## low-density a-InGaZnO4 (ρ = 5.53 g/cm³), Zn atom (bonded to 4 O; 2.40 Å from the defect) at interstitial H (charge -1; as a hydroxyl; nearest metals Zn at 2.4 Å, Zn at 2.5 Å, Zn at 2.6 Å, In at 3.3 Å and Ga at 3.4 Å)
r²SCAN results
remark: such values missed their lab check; a learned potential made the glass; it may ionize in a larger cell; metals trap two of the electrons, and in HSE06 such forms are almost never as stable as charge +1; includes a lasting rearrangement of the glass; the sign means little, as η is near 1
⁶⁷Zn quadrupole coupling constant (C_Q): -14.2 MHz
η (EFG): 0.94